| Crystal | Case | Functional | Remark | Result |
|---|---|---|---|---|
| Rh(hfac)(CO)* → Rh(CO)* + hfac* on the Rh(211) surface | hfac: hexafluoroacetylacetonate | rev-vdW-DF2 | - | rhodium-oxygen distance in the activated complex (bond being broken) 2.25 Å; rigid-slab imaginary frequency at the first-order saddle point, given as a positive number 34 cm-1; net Bader charge of the adsorbate at the transition state -1.13 e; E_ZPE(TS) − E_ZPE(IS) -0.04 eV |
| CHNC(CH3)NC(a) → CH3C(N)NC(a) + CH(a) on the iridium (111) surface | - | rev-vdW-DF2 | - | nitrogen-carbon distance in the activated complex (bond being broken) 2.10 Å; rigid-slab imaginary frequency at the first-order saddle point, given as a positive number 435 cm-1; net Bader charge of the adsorbate at the transition state -0.79 e; E_ZPE(TS) − E_ZPE(IS) -0.09 eV |
| the gas-phase ligand exchange Ir(acac)(CO)2 + AlCl3 → IrCl(CO)2 + Al(acac)Cl2 | acac: acetylacetonate | ωB97X-D3(BJ) | - | S(TS) − ΣS(isolated starting reactants) at 298 K and 1 bar for step 2 of 2 on the singlet path -184.5 J/(mol K); zero-point energy contribution to the transition-state enthalpy relative to the separated reactants (singlet pathway, step 2 of 2) 3.2 kJ/mol |
| pseudomorphic Fe on TiN(111), θ_O = 1 ML on the sites of the next N plane | 1 atomic layer | r²SCAN+rVV10 | an idealized termination | electronic work function (EWF) 4.31 eV; shortest adlayer–O(substrate) interatomic distance, first adlayer 1.91 Å; Bader atomic charge averaged over the first layer 0.35 e; magnitude of the Hirshfeld spin moment per top-layer atom 3.49 μB; top-layer d-band center, εd − EF -1.76 eV |